Compound  Case  Functional  Remark  X-ray absorption cross-section σ at O K-edge peak 1 of 3 [Mb]  O K-edge XAS intensity at the top of peak 2 of 3 (as a cross section) [Mb]  O K-edge XANES peak cross-section (peak 3 of 3) [Mb]
low-density amorphous InGaZnO4 (5.53 g/cm³)  O atom (neighbours Ga at 1.81 Å (which has 4 O), Zn at 1.99 Å (4 O), In at 2.06 Å (4 O); 1.8 Å from the defect) at an O vacancy (charge +2; the missing O was bonded to 3 In and 1 Ga; nearest metals Ga at 2.1 Å, In at 2.4 Å, In at 2.4 Å, In at 2.6 Å and In at 3.1 Å), convolved with a 1 eV broadening function, energies calibrated on the observed peak of ZnO  r2SCAN with a full core hole  not checked against measurements; a learned potential made the glass  0.68  1.14  0.46